Y₃Mg₃CuAuGa in P6̄; r2SCAN meta-GGA; DOS at the Fermi level (SOC included): 0.62 per eV per atom
HfCrSi in P4/nmm; r2SCAN meta-GGA; DOS at the Fermi level (SOC included): 0.41 per eV per atom; cohesive energy including spin-orbit coupling: 5.33 eV atom⁻¹
CsCl-type uranium monobismuthide; r²SCAN+rVV10; DOS at the Fermi level (SOC included): 0.45 per eV per atom
IrPtGe₂ in P2₁/m; r2SCAN meta-GGA; DOS at the Fermi level (SOC included): 0.15 per eV per atom
Ba₈PdSn₂ in C2/m; r2SCAN meta-GGA; DOS at the Fermi level (SOC included): 0.65 per eV per atom
FrLiCmO3 in Cmcm; r2SCAN meta-GGA; DOS at the Fermi level (SOC included): 0.34 per eV per atom
LaPd2Au3 in Imm2; r2SCAN meta-GGA; DOS at the Fermi level (SOC included): 0.16 per eV per atom
Ni₂PaTeO₈ in Cmmm; r²SCAN+U; DOS at the Fermi level (SOC included): 0.24 per eV per atom
La3Au2O in C2/c; r2SCAN meta-GGA; DOS at the Fermi level (SOC included): 0.69 per eV per atom
TiPd₅Sn in P4/mmm; r2SCAN meta-GGA; DOS at the Fermi level (SOC included): 0.21 per eV per atom
Y2AgAu3Ga4 in P-4m2; r2SCAN meta-GGA; DOS at the Fermi level (SOC included): 0.43 per eV per atom
La8Au2Zn in C2/m; r2SCAN meta-GGA; DOS at the Fermi level (SOC included): 1.01 per eV per atom
SrMnSbO₆ in P312; r²SCAN+U; DOS at the Fermi level (SOC included): 0.51 per eV per atom
TiTaSi₂Sb₂ in P4mm; r2SCAN meta-GGA; DOS at the Fermi level (SOC included): 0.29 per eV per atom
Fe₆Pd₅Pt in Immm; r2SCAN meta-GGA; DOS at the Fermi level (SOC included): 0.62 per eV per atom
Mg4RhAu3 in P4/mmm; r2SCAN meta-GGA; DOS at the Fermi level (SOC included): 0.28 per eV per atom
CrTeSe in P2₁/m; r²SCAN+rVV10; DOS at the Fermi level (SOC included): 0.42 per eV per atom
Sc2NiIrAl4 in Amm2; r2SCAN meta-GGA; DOS at the Fermi level (SOC included): 0.52 per eV per atom; cohesive energy including spin-orbit coupling: 4.96 eV atom⁻¹
Pd₃PtB in Immm; r2SCAN meta-GGA; DOS at the Fermi level (SOC included): 0.32 per eV per atom
Sc₃Mg₃IrGe₂ in P6̄2m; r2SCAN meta-GGA; DOS at the Fermi level (SOC included): 0.47 per eV per atom
Y₃IrPd₂Sn₃ in P6̄2m; r2SCAN meta-GGA; DOS at the Fermi level (SOC included): 0.43 per eV per atom
Au₂GaAl in R3m; r2SCAN meta-GGA; DOS at the Fermi level (SOC included): 0.32 per eV per atom
Pt₃Ag₂ in R3̄m; r2SCAN meta-GGA; DOS at the Fermi level (SOC included): 0.65 per eV per atom
TaNb₆Al in Cmmm; r2SCAN meta-GGA; DOS at the Fermi level (SOC included): 1.08 per eV per atom; cohesive energy including spin-orbit coupling: 6.24 eV atom⁻¹